Computed values

Within LAK on r²SCAN+rVV10 geometries, Te-doped 2H-MoSe2 (P63/mmc) with 2.08% of Se sites substituted (6.7×10²⁰ cm⁻³) (bulk layered material, ordered neutral dopants, lattice constants fixed at pristine r2SCAN+rVV10 values, SOC neglected) (remark: not checked against measurements) is found to have a computed host bandgap before doping of 1.062 eV and a computed gap between occupied and unoccupied bands of the doped supercell at the sampled k-points of 1.046 eV.
Within HSE06 on r²SCAN geometries, β-Ga2O3 (C2/m) with 8.33% P occupancy of the Ga sublattice (N_P = 3.2×10²¹ cm⁻³) (neutral impurity under periodic boundary conditions, site surrounded by 4 O, site-symmetry group m (C_s), cell held at the undoped r2SCAN lattice, without spin-orbit coupling) (remark: not checked against measurements) is found to have a computed host bandgap before doping of 4.151 eV.